First-principles data

Crystal & Space group & Case & Method & Remark & Result \\
\hline
bcc Mo(110) / AlNi-terminated Cmmm Ni5Al3(001) junction & - & bottom-to-top order, commensurate at 14:4 surface unit cells, ≤2.4% strain, close-packed directions aligned & RPBE & the same calculation in r2SCAN missed its lab check; an idealized interface & work of adhesion (between the lower Mo and the upper Ni5Al3) 3.56 J/m² \\
bare Ru(0001) & - & surface Ru atom (bonded to H and 9 Ru, and to C of the adsorbate; 0.1 Å above the adsorbate-free surface's top heavy atom; one of 3 alike) beside reacted Mo(C6H6)2 (split into C12H10Mo (on Ru) and 2 × H (on Ru)), coverage 0.99 per nm² & r2SCAN ΔSCF on r2SCAN+rVV10 geometries & its lab check passed, but had no case like this; other products may be lower & core-level Ru 3d5/2 binding energy (from the Fermi level, calibrated to one measured line) 279.82 eV; core-level Ru 3d5/2 binding-energy shift (relative to the substrate's own line) -0.17 eV; initial-state part of the Ru 3d5/2 shift (relative to the substrate's own line) -0.19 eV; final-state (screening) part of the Ru 3d5/2 shift (relative to the substrate's own line) 0.02 eV \\
aqueous Si–Sn oxidation reaction between H$_{2}$O$_{2}$ and the Si(OH)$_{3}$–SnH$_{3}$ molecular cluster model of SiGeSn & - & with 3 extra water molecules treated explicitly, 1 mol L⁻¹ etchant, oxidation via a multistep mechanism & ωB97M-V/SMD//B3LYP-D4 & this method missed its lab check; the change with temperature is unreliable & Gibbs energy barrier at 80 °C (largest rise from the reactants or any minimum reached first) 81.9 kJ/mol; log10 of the Eyring rate per bond in s⁻¹ (80 °C, 1 mol/L of etchant) 0.8 \\
D513 Ni2Al3(11-20) with 8.1 O atoms per nm², deposited at random and annealed & - & mean of 2 samples, 135 Å² surface cell & LAK + Boltzmann transport & the same calculation in r2SCAN missed its lab check on pure metals & diffuseness 1 - p of electron scattering (share of drift momentum lost, 0 if specular) 0.818; added resistivity times thickness per surface of a thick film (averaged over current directions) 25.84 μΩ cm nm; added resistivity times thickness per surface of a thick film (current along [0001]) 31.15 μΩ cm nm; added resistivity times thickness per surface of a thick film (current along [1-100]) 20.52 μΩ cm nm \\
gaseous Ti(C12H24N3)2Cl2 (C12H24N3 has SMILES CC(C)N=C([N-]C(C)C)N1CCCCC1) & - & from the crystal with space group P-1, 2 formula units per primitive cell & rev-vdW-DF2 & - & dipole moment 8.00 D; mean Ti-Cl bond length 2.299 Å; mean Ti-N bond length 2.098 Å \\
chlorinated (-111) surface of monoclinic HfO$_{2}$, with 2.3 terminal and 6.9 bridging Cl per nm² & - & etch step *HfCl2 + *O + HF(g) + HF(g) → *HfCl2-F + *O-H + HF(g) (HF splitting its H-F bond over HfCl2 and O, with a second HF as the proton's relay), at a site where one Hf atom starts bonded to O at 1.98, O at 2.03, O at 2.06, O at 2.17, O at 2.31, Cl at 2.42, Cl at 2.73 Å, 1.31 nm² cell & r2SCAN+rVV10 & includes the strain of a crowded layer & Bader charge of the reacting Hf atom at the transition state 2.66 e; Bader charge of the reacting O atom at the transition state -1.36 e \\
adsorbed H$_{2}$O + adsorbed Cl → adsorbed HCl + adsorbed OH on Si-terminated NbSi$_{2}$(10-12) & - & - & optB88-vdW//rev-vdW-DF2 & the same calculation in rev-vdW-DF2 missed its lab check & activation barrier from the separately adsorbed reactants 0.59 eV \\
HfSiO4 & I41/amd & P on Si's site next to interstitial H, charge -2, C1 symmetry, local vibrational mode: the highest of 2, mainly a stretch of Si-H & HSE06 at r2SCAN's lattice & the structure may be metastable in r2SCAN; rough, as the stretch pulls hard on its neighbours & harmonic wavenumber 2080 cm-1 \\
reaction AlH(Cp)* → AlH* + (Cp)* on Al/Rh-terminated RhAl(110) & - & - & rev-vdW-DF2 & this method missed its lab check & activation barrier from the adsorbed reactant 0.27 eV \\
AlSb & F-43m & Sn on Al's site, charge +1, no free-carrier scattering, 1e20 defects/cm³ & PBEsol (partly with r2SCAN force constants) + T-matrix and Boltzmann transport & the same calculation in r2SCAN missed its lab check on dopants that give free carriers; the defect's scattering is probably a little low & lattice thermal conductivity at 300 K (with only the defect's force-constant change) 36.6 W/(m K) \\
monoclinic ZrO2 & P21/c & interstitial Na, in the growth that favours it most, with chemical potentials relative to the elements of -0.1 eV for Na & r2SCAN with HSE06 band edges & a lower state may be missing; not checked against measurements & formation energy with Fermi level at valence band top (charge +1) -1.83 eV; formation energy with Fermi level in mid gap 0.77 eV \\
a-SiO$_{2}$ with a surface OH coverage of 4.1 per nm² & - & reaction O-[C4H12NSi]* + Ru(acac)3 → O-Ru(acac)2* + [C4H12NSi]acac (Ru(acac)3 = tris(acetylacetonato)ruthenium) at a full inhibitor layer of bis(dimethylamino)dimethylsilane (bound by SiMe2(NMe2)2 + H* → SiC4H12N* + C2H7N; 2.1 per nm²), less one molecule per cell,, supercell area of 1.45 nm² & rev-vdW-DF2//r2SCAN+rVV10 & not checked against measurements; one patch of a glass that a learned potential made; the reference layer relaxed to a lower form; the slab has a lower form & transition-state energy (relative to the separated reactants) 2.49 eV; activation barrier (from the adsorbed state) 3.58 eV; reaction energy (from the separated reactants to the adsorbed products) 1.34 eV; reaction energy (from the separated reactants to the separated products) 1.70 eV \\